r²SCAN+U gives clinopyroxene CaFeGe<sub>2</sub>O<sub>6</sub> a mass per unit volume of 4.60 g/cc and an energy above the lowest-energy combination of other phases of 6 meV atom⁻¹. r²SCAN predicts that TaMn3 in P3m1 has a mass per unit volume of 10.23 g/cc, an energy above the lowest-energy combination of other phases of 22 meV atom⁻¹, a cohesion energy of 4.45 eV atom⁻¹ and a density of states at the Fermi level of 0.62 per eV per atom. r²SCAN+D4 gives Au2Sb3 in P63/mmc a mass per unit volume of 10.50 g/cc, an energy above the lowest-energy combination of other phases of 35 meV atom⁻¹ and a density of states at the Fermi level of 0.42 per eV per atom. r²SCAN gives orthorhombic ErFe4Ge2 in Pnnm a mass per unit volume of 8.57 g/cc, an energy above the lowest-energy combination of other phases of 34 meV atom⁻¹ and a density of states at the Fermi level of 0.45 per eV per atom. r²SCAN gives Hf<sub>3</sub>Al<sub>3</sub>N in Fd-3m a mass per unit volume of 9.41 g/cc, an energy above the lowest-energy combination of other phases of 37 meV atom⁻¹, a cohesion energy of 5.82 eV atom⁻¹ and a density of states at the Fermi level of 0.41 per eV per atom. r²SCAN+rVV10 predicts that ordered CdTe<sub>0.5</sub>Se<sub>0.5</sub> in P-4m2 has a mass per unit volume of 5.71 g/cc, an energy above the lowest-energy combination of other phases of 15 meV atom⁻¹ and a cohesion energy of 2.57 eV atom⁻¹. r²SCAN+rVV10 predicts that Ta<sub>8</sub>Ir in I4/mmm has a mass per unit volume of 17.48 g/cc, an energy above the lowest-energy combination of other phases of 27 meV atom⁻¹, a cohesion energy of 8.47 eV atom⁻¹ and a density of states at the Fermi level of 0.84 per eV per atom. r²SCAN predicts that Li2Ag5Cd5 in C2/m has a mass per unit volume of 8.49 g/cc, an energy above the lowest-energy combination of other phases of 20 meV atom⁻¹, a cohesion energy of 2.04 eV atom⁻¹ and a density of states at the Fermi level of 0.26 per eV per atom. r²SCAN predicts that AgCuZnSiSe<sub>4</sub> in I-4 has a mass per unit volume of 5.34 g/cc, an energy above the lowest-energy combination of other phases of 35 meV atom⁻¹ and a cohesion energy of 3.33 eV atom⁻¹. r²SCAN predicts that Li<sub>2</sub>MnSiS<sub>4</sub> in I-4 has a mass per unit volume of 2.33 g/cc, an energy above the lowest-energy combination of other phases of 6 meV atom⁻¹ and a cohesion energy of 4.06 eV atom⁻¹. r²SCAN predicts that Co<sub>4</sub>GaGe<sub>3</sub> in R3 has a mass per unit volume of 8.87 g/cc, an energy above the lowest-energy combination of other phases of 39 meV atom⁻¹, a cohesion energy of 4.26 eV atom⁻¹ and a density of states at the Fermi level of 0.19 per eV per atom. r²SCAN predicts that NdCuTe<sub>2</sub> in P2<sub>1</sub>/c has a mass per unit volume of 7.02 g/cc and an energy above the lowest-energy combination of other phases of 28 meV atom⁻¹. r²SCAN predicts that Cu<sub>2</sub>ZnSiSeS<sub>3</sub> in Pc has a mass per unit volume of 4.40 g/cc, an energy above the lowest-energy combination of other phases of 11 meV atom⁻¹ and a cohesion energy of 3.79 eV atom⁻¹. r²SCAN predicts that CuGaTeSe in Pmm2 has a mass per unit volume of 5.76 g/cc, an energy above the lowest-energy combination of other phases of 34 meV atom⁻¹ and a cohesion energy of 3.31 eV atom⁻¹. r²SCAN+rVV10 predicts that ThSbSe in P4/nmm has a mass per unit volume of 8.98 g/cc, a cohesion energy of 5.38 eV atom⁻¹ and a density of states at the Fermi level of 0.43 per eV per atom. r²SCAN predicts that Ba<sub>3</sub>TiO<sub>5</sub> in P4/ncc has a mass per unit volume of 5.57 g/cc and a cohesion energy of 5.96 eV atom⁻¹.